Computed values

α-cristobalite SiO2(101) surface with 4.9 single silanol groups per nm², O atom (in Cl2HfO; bonded to Hf; accepting an H bond from O) of the adsorbed product of the step O-HfCl3* + O → O-HfOCl2* + Cl (earlier: HfCl4 binds at O-H and loses Cl as HCl), surface coverage 0.61 nm⁻²
functional: r2SCAN ΔSCF on r2SCAN+rVV10 geometries
remark: its lab check passed, but had no case like this; the product may have lower forms; about the mean of a spin-split line
initial-state O 1s chemical shift referenced to the substrate signal: 0.67 eV